Simulation summary

When LiTiPtIn (F-43m) is calculated with r2SCAN, the modulus of rigidity (G) is 33 GPa and the Young's modulus (Y) is 90 GPa.

When LiNbO3-type nickel titanium trioxide is calculated with r2SCAN, the modulus of rigidity (G) is 81 GPa and the Young's modulus (Y) is 214 GPa.

We ran r2SCAN+rVV10 on Zn12GaAl3Sb8Te10 (P21) and found that its modulus of rigidity (G) is 27 GPa and its Young's modulus (Y) is 68 GPa.

We ran r2SCAN on CaSc2BC3 (Cmcm) and found that its modulus of rigidity (G) is 57 GPa and its Young's modulus (Y) is 147 GPa.

We ran r2SCAN on ScW3C (P4/mmm) and found that its modulus of rigidity (G) is 128 GPa and its Young's modulus (Y) is 329 GPa.

When Bi2MnO4 (Imm2) is calculated with r2SCAN+U, the modulus of rigidity (G) is 34 GPa and the Young's modulus (Y) is 87 GPa.

When Ba2CeO4 (P-62m) is calculated with r2SCAN, the modulus of rigidity (G) is 41 GPa and the Young's modulus (Y) is 106 GPa.

We ran r2SCAN on MoRe5B2 (Amm2) and found that its modulus of rigidity (G) is 176 GPa and its Young's modulus (Y) is 456 GPa.

When CdTiSnS4Cl2 (P3m1) is calculated with r2SCAN+rVV10, the modulus of rigidity (G) is 19 GPa and the Young's modulus (Y) is 48 GPa.

When bismuth nickel oxide (R3) is calculated with r2SCAN+U, the modulus of rigidity (G) is 60 GPa and the Young's modulus (Y) is 158 GPa.

When Ga4Sb3As (I-42m) is calculated with r2SCAN+rVV10, the modulus of rigidity (G) is 37 GPa and the Young's modulus (Y) is 93 GPa.

We ran r2SCAN on TlTaWO6 (Ima2) and found that its modulus of rigidity (G) is 53 GPa and its Young's modulus (Y) is 135 GPa.

We ran r2SCAN+rVV10 on huntite-type YGa3(BO3)4 (R32) and found that its modulus of rigidity (G) is 70 GPa and its Young's modulus (Y) is 187 GPa.

We ran r2SCAN on wurtzite ZnO (P63mc) and found that its modulus of rigidity (G) is 42 GPa and its Young's modulus (Y) is 115 GPa. Measurements on it find a shear modulus of 46.3 GPa (zincite, 298 K, isotropic average, constant electric field) and a Young's modulus of 129 GPa (approximate, value used for microwire).

We ran r2SCAN on RbBaSb (P63/mmc) and found that its modulus of rigidity (G) is 15 GPa and its Young's modulus (Y) is 37 GPa.

When HfTa5N3 (Cm) is calculated with r2SCAN, the modulus of rigidity (G) is 147 GPa and the Young's modulus (Y) is 377 GPa.

We ran r2SCAN+rVV10 on MgHgSn (F-43m) and found that its modulus of rigidity (G) is 8 GPa and its Young's modulus (Y) is 23 GPa.

When MgNiP2O7 (P1) is calculated with r2SCAN+U, the modulus of rigidity (G) is 60 GPa and the Young's modulus (Y) is 154 GPa.

We ran r2SCAN+rVV10 on CuCdPt2O6 (Cmmm) and found that its modulus of rigidity (G) is 63 GPa and its Young's modulus (Y) is 172 GPa.

When Mg2VO3 (Fddd) is calculated with r2SCAN+U, the modulus of rigidity (G) is 124 GPa and the Young's modulus (Y) is 300 GPa.

We ran r2SCAN on Cu24MgAl7S32 (P-43m) and found that its modulus of rigidity (G) is 25 GPa and its Young's modulus (Y) is 69 GPa.

When BaThFe6Ir2Sb24 (R-3) is calculated with r2SCAN, the modulus of rigidity (G) is 71 GPa and the Young's modulus (Y) is 172 GPa.

We ran r2SCAN on VRuB2 (Pmc21) and found that its modulus of rigidity (G) is 142 GPa and its Young's modulus (Y) is 364 GPa.

When Mg9Ag6Sb8 (F-43m) is calculated with r2SCAN, the modulus of rigidity (G) is 17 GPa and the Young's modulus (Y) is 45 GPa.

We ran r2SCAN+rVV10 on LaOsGe3 (I4mm) and found that its modulus of rigidity (G) is 57 GPa and its Young's modulus (Y) is 146 GPa.

When W5Ir2B14 (Pmmn) is calculated with r2SCAN, the modulus of rigidity (G) is 235 GPa and the Young's modulus (Y) is 564 GPa.

We ran r2SCAN+rVV10 on CdZnInOF5 (Pna21) and found that its modulus of rigidity (G) is 24 GPa and its Young's modulus (Y) is 63 GPa.

When Hf2Co2SnBi (P-4m2) is calculated with r2SCAN, the modulus of rigidity (G) is 58 GPa and the Young's modulus (Y) is 151 GPa.

When spinel LiV2O4 is calculated with r2SCAN, the modulus of rigidity (G) is 68 GPa and the Young's modulus (Y) is 179 GPa.

When NbNiIr (Pnma) is calculated with r2SCAN, the modulus of rigidity (G) is 91 GPa and the Young's modulus (Y) is 243 GPa.

We ran r2SCAN on NaCa3Bi2N4 (Pmmm) and found that its modulus of rigidity (G) is 19 GPa and its Young's modulus (Y) is 48 GPa.

When NbWC2 (P-6m2) is calculated with r2SCAN, the modulus of rigidity (G) is 196 GPa and the Young's modulus (Y) is 491 GPa.